According to DFT (r2SCAN), CaO4SiZn (#63) has an electron effective mass along c of 0.32 m₀, a conduction-band effective mass along b of 0.45 m₀ and an effective mass of electrons along the crystallographic a axis of 0.51 m₀.

At the r2SCAN+rVV10 level, Ba5Sb4 (#64) shows a stiffness matrix element C44 of 14.1 GPa, a stiffness matrix element C55 of 19.7 GPa and a stiffness matrix element C66 of 7.5 GPa.